Computed values

| Formula | System | Functional | Remark | C_Q(⁷¹Ga) [MHz] | Asymmetry ηQ of the quadrupole coupling tensor |
|---|---|---|---|---|---|
| amorphous ternary oxide containing gallium and zinc in a mole ratio of 5 to 1 | Ga atom (bonded to 4 O; 3.44 Å from the defect) at interstitial H (charge -1; as a hydroxyl; nearest metals Ga at 2.4 Å, Zn at 2.5 Å, Zn at 2.5 Å, Ga at 2.6 Å and Ga at 2.7 Å) | r²SCAN | such values missed their lab check; a learned potential made the glass; metals trap two of the electrons; includes a lasting rearrangement of the glass | -13.5 | 0.47 |